RPBE run on Al_Si at the (131) twin boundary in C54 TiSi2, 1 solute atom per 0.73 nm², axes chosen with a < b < c (remark: not checked against measurements) finished: segregation energy from a substitutional site in bulk TiSi2 (negative if bound) (most stable site) = -0.21 eV